Calculated properties

| Compound | Symmetry | Case | Theory | Remark | Result |
|---|---|---|---|---|---|
| CdPbTe2 | R-3m, No. 166 | - | PET-OMAD-S (machine-learned potential) | - | bulk modulus 45 GPa |
| ZnRh3 | P-6m2, No. 187 | - | GGA-PBEsol | - | intrinsic resistivity at 300 K 13.7 uOhm cm |
| MoN | P63/mmc, No. 194 | uniaxial strain ε = -0.75% along [0001] | BEEF-vdW | - | N(E) within ~0.2 eV of E_F 0.401 states/eV per atom; energy relative to the unstrained structure 1.250 meV/atom; applied uniaxial stress (σ > 0 for tension) -4.956 GPa |
| SnCl4 | I-42m, No. 121 | - | rVV10 | without LO-TO splitting | highest Γ-point phonon frequency 360 cm-1 |